Computed values

With r2SCAN+rVV10, we obtain for AgPtPS2 (0 1 0) (Cmc21) a surface energy of 0.84 J/m2. Calculations on the (11-21) face of Mo2C (dimolybdenum carbide) (P-31m) with DFT-r2SCAN yield a surface energy of 2.50 J/m2.